First-principles data

formula  symmetry  method  L* (CIELAB colour)  a* coordinate in CIELAB color space  color parameter b*  metric chroma C*ab
orthorhombic Cr3MoV4  Pmmm  r2SCAN  80  0.00  -1  1
tetragonal AlCa2Ni4P3  P-4m2  r2SCAN  73  2  11  11
tetragonal NSn2Y4  I4/mmm  r2SCAN  73  -1  13  13
Ba2Pt5Ga4  Fmmm  r2SCAN  80  -1  12  12